Calculated properties

AlBaMgPt<sub>2</sub> (space group I-4m2) was studied in r2SCAN, where its V/N equals 21.7 A^3/atom.